DFT results

[HSE06+D3(BJ)] H at an interstitial site near the interface between the WS₂ monolayer and its amorphous HfO₂ overlayer, ML WS₂, d = 0.4 Å from interface 2, coordinated by 1 O for q = +1 and by 1 Hf for q = -1 (remark: one site in one model; one charge is only metastable; this method missed its lab check; includes rebonding): vertical level for charge 0 → +1 above the VBM of monolayer WS₂ = 0.77 eV, E(q = +1, geometry of q = 0) − E(q = +1, relaxed geometry) = 3.48 eV, ΔQ = (Σ mi ΔR_i²)^½ between charge states +1 and 0 = 8.8 amu^½ Å